1. ZnCsP in I4/mmm, tetragonal: HSE magnetic moment per atom 0.0 Bohr magnetons per atom
2. Au2Na3 in P4_2/mnm, tetragonal: r²SCAN magnetic moment per atom 0.0 Bohr magnetons per atom
3. TaAu2CuSe4 in P-42m, tetragonal: r²SCAN magnetic moment per atom 0.0 Bohr magnetons per atom
4. Al7Ag2 in P-31m, trigonal: r²SCAN magnetic moment per atom 0.0 Bohr magnetons per atom
5. Mo9Hf5N5 in P4/mmm, tetragonal: r²SCAN magnetic moment per atom 0.0 Bohr magnetons per atom
6. CuAg2O4 in P2_1/c, monoclinic: HSE magnetic moment per atom 0.0 Bohr magnetons per atom
7. WSi2N4 in P63/mmc: r²SCAN magnetic moment per atom 0.0 Bohr magnetons per atom
8. ZnIn2GeP4 in I-42m: r²SCAN magnetic moment per atom 0.0 Bohr magnetons per atom